F2Mg (P-62m) by HSE06 -> calculated band gap 8.82 eV [observed: F2Mg (P42/mnm): band gap = 12.2 eV]
hexagonal H3Tb by HSE06 (remark: 4f levels left out) -> calculated band gap 0.28 eV
GeIn2Se5 (P2_1/c) by r2SCAN+rVV10 -> calculated band gap 1.56 eV
GeO8Zr3 (P-43m) by HSE06 -> calculated band gap 5.76 eV
PdTe6O13 (P-1), no spin by HSE06+D3 -> calculated band gap 2.30 eV
Ga2Mn2Y (I4/mmm) by r²SCAN -> calculated band gap 0.00 eV
Cu3LaO6 (C2/c) by r²SCAN -> calculated band gap 0.76 eV
Ca2MoO4 (Fd-3m) by r²SCAN -> calculated band gap 1.20 eV
Al6B (Pmmm), no spin by r²SCAN -> calculated band gap 0.00 eV
AuBaTe3Y (Cmcm) by r2SCAN+rVV10 -> calculated band gap 0.86 eV
Na2AlIO6 (R3) by r2SCAN+rVV10 -> calculated band gap 3.59 eV
La3LuO6 (P2_1/c) by r²SCAN -> calculated band gap 4.60 eV
Cs2KMg3P3 (P4/nmm) by HSE06 -> calculated band gap 2.02 eV
c-N4Zr3 (I-43d) by HSE06 -> calculated band gap 1.56 eV [observed: band gap = 1.6 eV (cubic (c-N4Zr3))]
Os5Ir2B7 (P-6m2) by r²SCAN -> calculated band gap 0.00 eV
AuCoO2 (P6_3/mmc) by HSE06 -> calculated band gap 1.45 eV
AuBO2 (P21) by r²SCAN -> calculated band gap 0.00 eV
half-Heusler AsLiMg by HSE06 -> calculated band gap 1.94 eV
CrF7Sn (P2_1) by r2SCAN+U+rVV10 -> calculated band gap 2.89 eV
AsIrSr (I4_1md) by HSE06 -> calculated band gap 0.00 eV
BaO24Sr7Tc4Ti4 (Pmmm) by HSE06 -> calculated band gap 2.54 eV
Cs2HgSnTe4 (I-42m) by G0W0 with spin-orbit coupling -> calculated band gap 1.49 eV
beta-B2O3 (Cmc21) by r2SCAN0 -> calculated band gap 11.99 eV [observed: B2O3 (amorphous): optical gap = 7.2 eV (UV absorption edge)]
Ba4LiMnO12TeW (Cm) by r2SCAN+U -> calculated band gap 1.40 eV